Calculated properties

Crystal	Case	Functional	Remark	Result
α-cristobalite SiO2(101) surface with 4.9 single silanol groups/nm²	reaction Si-O-H* + SiH3(NiPr2) → Si-O-SiH3* + HNiPr2 (next cycle's ligand exchange; following O-H* + SiCl4 → O-SiCl3* + HCl and then O-SiCl3* + H2O → O-SiCl2(OH)* + HCl and then O-SiCl2(OH)* + H2O → O-SiCl(OH)2* + HCl and then O-SiCl(OH)2* + H2O → O-Si(OH)3* + HCl; the grafted Si is bonded to one O of the surface), in-plane supercell area of 1.63 nm²	RPBE//r²SCAN+rVV10	r2SCAN+rVV10 missed its lab check on barriers; a higher saddle may lie on the way; a lower path may exist; the saddle covers only part of the step	activation barrier (from the adsorbed state) 0.21 eV; transition-state energy (relative to the separated reactants) 0.54 eV; overall barrier (largest rise from any state to a later one, desorption included) 0.54 eV
mono-H-terminated Ge(111), one H per top-layer Ge	etch step I(g) → I (on the site's own Ge), with none of the surface's bonds parted (the first reaction of I• near the Ge-Ge back bond of (*Ge)3GeI), surface area of 1.25 nm² per cell	RPBE//r²SCAN+rVV10	r2SCAN+rVV10 missed its lab check on barriers; a barrierless path may exist; a lower path may exist; another bond may react more easily; its electronic state is in doubt; semilocal DFT tends to lower or remove radicals' barriers; the saddle may be that of another motion	activation barrier (from the adsorbed state) 0.46 eV